{"formula": "SrAg2C2O6", "sg": "#147", "xc": "r2SCAN", "remark": "doubtful: it includes the strain energy of another functional's geometry", "formation energy from the elements [eV/atom]": -1.5}
{"formula": "Ta2Nb2SiC2", "sg": "#160", "xc": "r2SCAN", "formation energy from the elements [eV/atom]": -0.5}